| compound | symmetry | system | functional | remark | result |
|---|---|---|---|---|---|
| Co2NiAl | P4/mmm | at 3 GPa | EAM (force field) | doubtful: it relaxed to a cell whose proportions differ from the given one's by over 8% | average volume per atom 12.0 Å^3/atom |
| HfPtPd2 | I4/mmm, #139 | - | optB86b-vdW | - | average volume per atom 16.0 Å^3/atom |
| CrN | P-6m2, #187 | same cell size and shape as MoN | DFT-HSE06 | - | theoretical electronic band gap 0.00 eV |
| Ba2InTaO6 | Fm-3m, #225 | - | DFT-HSE06 | - | formation energy -2.77 eV per atom |
| ScO2 | P-1, #2 | +2% axial strain in the [001] direction | WC | - | theoretical electronic band gap 0.00 eV |
| Cd2Zn2SSe3 | R3m, #160 | - | DFT-r2SCAN | - | average volume per atom 24.8 Å^3/atom |
| CaSnI4 | C2/m | - | HSEsol | - | theoretical electronic band gap 2.72 eV |
| Ag2In4Ni2BiSb3 | C2 | - | DFT-HSE06 | - | electronic density of states near the Fermi level (within about 0.4 eV) 0.371 states/eV per atom |
| RbSrCO3F | P-6m2, #187 | - | AFQMC | - | cohesive energy 5.331 eV per atom |
| Cs2Al2Se3S | Pm, #6 | - | vdW-DF-cx | - | CBM effective mass 0.33 m_e |
| SrSn2S3 | P-3m1, #164 | - | DFT-PBEsol | - | harmonic average of the effective mass of holes over crystal directions 0.209 m_e; isotropic shear modulus μ (Hill approximation) 31.58 GPa; VRH-averaged elastic modulus E 80.32 GPa; C11 97.24 GPa; C12 31.55 GPa |
| Ni3Zn | Pm-3m, #221 | - | OFR2 | - | electronic density of states near the Fermi level (within about 0.2 eV) 0.843 states/eV per atom; mean Fermi speed 2.878 10⁵ m/s; near-EF spin polarization -45.25 %; maximum spin magnetic moment on a single atom 0.447 μ_B |